tetragonal ordered Rb0.5Na0.5F [P4/mmm], (1 1 0) slab, 7.9 Å thick film by HSE06@PBE => electron affinity 0.84 eV
rhombohedral SnBiSbTe4 [R-3m], 2D sheet, 2 layers thick by rVV10 => electron affinity 4.61 eV
monoclinic ordered Al0.75Ga0.25P [Cm], (0 1 0) slab, 5.8 Å thick film by DFT (PBEsol) => electron affinity 4.59 eV
monoclinic CdNiCl4 [C2/m], 2D sheet, 1L by rVV10 => electron affinity 5.81 eV
1T-HfSe2 [P-3m1], sheet, 4 layers by HSE06@PBE => electron affinity 4.76 eV
tetragonal KLaHf2O6 [I-42m], (1 0 0) slab, 8.5 Å thick film by DFT (PBEsol) => electron affinity 2.28 eV
Janus SnSSe [P3m1], 2D sheet, 4 layers thick by r²SCAN+rVV10 (remark: doubtful) => electron affinity 5.94 eV
trigonal ordered InSe0.5S0.5 [P3m1], 2D sheet, 1L by PBE+D3 (remark: doubtful) => electron affinity 4.40 eV
orthorhombic ordered GaP0.4As0.4Sb0.2 [Imm2], (1 0 0) slab, 8.0 Å thick film by DFT (PBEsol) => electron affinity 4.10 eV
α-cadmium sulfate [Pmn21], (1 0 0) slab, 6.6 Å thick film by DFT (PBEsol) => electron affinity 4.80 eV
InBP2, (11-20) film, about 7 Å thick (on the ordered crystal's own axes) by DFT (PBE) => electron affinity 4.24 eV
tetragonal ordered Mg0.5Zn0.5O [P4/mmm], (1 1 0) slab, 6.4 Å thick film by HSE03 => electron affinity 2.80 eV
rhombohedral GaAlO3 [R3c], (11-20) slab, 7.3 Å thick film by PBE+D3(BJ) => electron affinity 4.72 eV
cubic GaSb (gallium antimonide) [Pa-3], (0 0 1) slab, 3.8 Å thick film by DFT-LDA => electron affinity 3.90 eV [measured: GaSb (F-43m): electron affinity = 4.06 eV (approximate value)]
zinc-blende Si0.5Ge0.5 [F-43m], (1 1 0) slab, 6.0 Å thick hydrogen-passivated film by DFT-LDA => electron affinity 2.99 eV
monoclinic HfSnS4 [C2/m], 2D sheet, 1L by PW91 => electron affinity 6.29 eV